Calculated properties

According to LDA, TiMo [C2/m] (+2.25% uniaxial strain along [001]) has a longest distance from Ti to its first shell of neighbours of 3.410 Å and a mean transverse strain of -0.654 %.

According to PBE+D3(BJ), WTiMo2Te8 [Pm] (+3% biaxial strain in the (010) plane) has a longest distance from Ti to its first shell of neighbours of 2.982 Å and a strain normal to the (010) plane of -1.945 %.

According to GGA-PBE, orthorhombic SrTiO3 (strontium titanium trioxide) [Imma] ((001) in-plane biaxial strain of -2.4%) has a longest distance from Ti to its first shell of neighbours of 1.969 Å and a strain normal to the (001) plane of 1.541 %.

At the r²SCAN level, orthorhombic TiNbGe4 (titanium niobium germanide) [F222] (at a pressure of 20 GPa) shows a longest distance from Ti to its first shell of neighbours of 2.814 Å and a change in volume of -10.80 %.

At the GGA-PBEsol level, orthorhombic NbTi3O8 (niobium titanium oxide) [Immm] ((001) in-plane biaxial strain of -1.5%) shows a longest distance from Ti to its first shell of neighbours of 1.993 Å and a strain normal to the (001) plane of 0.641 %.

At the GGA-PBE level, TiSi [Cmmm] (+1.5% biaxial strain in the (001) plane) shows a longest distance from Ti to its first shell of neighbours of 2.851 Å and a strain normal to the (001) plane of -1.204 %.

At the GGA-PBEsol level, pseudobrookite iron(III) titanate shows a longest distance from Ti to its first shell of neighbours of 2.069 Å.

According to GGA-PBEsol, orthorhombic Ge1 Si3 Ti2 V2 [Pmm2] (uniaxial strain ∥ [001]: -1.5%) has a longest distance from Ti to its first shell of neighbours of 2.909 Å and a mean transverse strain of 0.587 %.